Computed values

We ran DFT (r2SCAN) on KRaSiO<sub>4</sub>H (space group P2<sub>1</sub>) and found that its electron band mass is 0.43 mₑ.